Simulation summary

| Compound | Space group | Method | Result |
|---|---|---|---|
| rhombohedral YHI2 | R3m, No. 160 | r2SCAN+rVV10 | hole mass (in the ab plane) 1.3 m_e; hole mass (along c) 0.78 m_e |
| triclinic C14H19NO4 | P-1, No. 2 | r2SCAN+rVV10 | hole mass (at 6° from c) 5.7 m_e; hole mass (at 25° from b) 12 m_e; hole mass (at 23° from the normal to the bc plane) 42 m_e |